Calculated properties

Calculations on Ca2MgAuN [P4/mmm] (on the lattice of Ca2MgZnN) with DFT (r2SCAN) yield a mean nearest-neighbour (NN) spacing of 2.474 angstrom and a mean distance between the gold site and the 12 closest atoms of 3.320 angstrom.
With DFT-PBEsol, we obtain for ordered Li₃Pb₂Ta₀.₅Nb₀.₅N₄ [#5] (fixed Li₆Ba₄TaNbN₈ cell) a mean nearest-neighbour (NN) spacing of 2.083 angstrom and a mean distance between the lead site and the 16 closest atoms of 3.160 angstrom.
Calculations on ordered Ga₀.₂In₀.₈As₀.₄Sb₀.₆ [#119] (+3% [100] uniaxial strain, lateral dimensions fixed) with DFT (r2SCAN) yield a mean nearest-neighbour (NN) spacing of 2.728 angstrom, a smallest first-neighbour distance of gallium of 2.573 angstrom and a largest Ga–ligand distance in the first coordination shell of 2.611 angstrom.
Calculations on sodium aluminum hydride (Na₂AlH₅) [#123] (+3.6% (110) biaxial strain, out-of-plane dimension fixed) with hybrid DFT (HSE06) yield a mean nearest-neighbour (NN) spacing of 1.952 angstrom, a smallest first-neighbour distance of hydrogen of 1.729 angstrom and a largest H–ligand distance in the first coordination shell of 1.758 angstrom.